Computed values

LiGaS2 (#33) by r2SCAN+D4 => magnetic moment per atom 0.00 μ_B/atom
ScMn6Ga2Ge4 (#191) by DFT-PBE => magnetic moment per atom 0.81 μ_B/atom
Cs2NiSnCl6 (#225) by r2SCAN+rVV10 => magnetic moment per atom 0.00 μ_B/atom
VCoGa8 (#129) by DFT-r2SCAN => magnetic moment per atom 0.00 μ_B/atom
Mn4GeAs (#99) by DFT-r2SCAN => magnetic moment per atom 0.00 μ_B/atom
NaBiS2 (#5) by HSE06+D3 => magnetic moment per atom 0.00 μ_B/atom
LaRuSi (#129) by r2SCAN+rVV10 => magnetic moment per atom 0.00 μ_B/atom
NH4NiF3 (#140) by DFT-r2SCAN => magnetic moment per atom 0.00 μ_B/atom